Computed values

crystal; symmetry; case; method; remark; heat of formation [eV per atom]; experimental value
HfWSe₂Te₂; P2/m, no. 10; -; PBE+SOC; doubtful: it includes the strain energy of another functional's geometry; -0.50; -
LiAgNi₂F₆; Cmcm, no. 63; -; PBE+U; -; -2.25; -
ordered In₂Se₀.₅S₀.₅; P3m1, no. 156; -; r²SCAN+rVV10; doubtful: it includes the strain energy of another functional's geometry; -0.40; -
MnBN₂; P6̄m2, no. 187; -; LDA; -; -0.40; -
MoCo2Ge; Fm-3m; -; PET-OMat-S (machine-learned potential); -; 0.08; -
CoPtSi₄; R3̄m, no. 166; -; r2SCAN; -; -0.42; -
Li₄SrSe₂I₂; P4/mmm, no. 123; -; PET-OMAD-S (machine-learned potential); -; -1.37; -
La₂TiMnO₆; P4/mmm, no. 123; -; PBE; -; -2.91; -
TaAsCl; P3̄m1, no. 164; -; PBE+D3(BJ); -; -0.47; -
Li₂NiP₂O₇; Imma, no. 74; -; PBE; -; -2.03; -
dimanganese antimonide (Mn₂Sb); P4/nmm, no. 129; FM spin arrangement; r2SCAN; doubtful: it includes the strain energy of another functional's geometry; 0.02; Mn2Sb (P4/nmm): formation enthalpy -7.8 kcal/mol (298 K)
ordered PbZr₀.₅Ti₀.₅O₃; I4/m, no. 87; -; BLYP; -; -2.47; -
ordered Co₂Si₀.₂₅Ge₀.₇₅; P6̄m2, no. 187; -; PBEsol; doubtful: it includes the strain energy of another functional's geometry; -0.18; -
BaPbSn₂O₆; P4/mmm, no. 123; -; r2SCAN; -; -2.04; -
EuHo₂SSe₃; Pnma, no. 62; -; PBE+U; -; -2.25; -
ordered Mg₀.₅Zn₀.₅S₀.₅Se₀.₅; R3m, no. 160; -; PBE; doubtful: it includes the strain energy of another functional's geometry; -0.86; -